Computed values

V5O6 [C2/m] (element: Li) was studied in r2SCAN, where its calculated bandgap of the Li-filled structure equals 0.00 eV.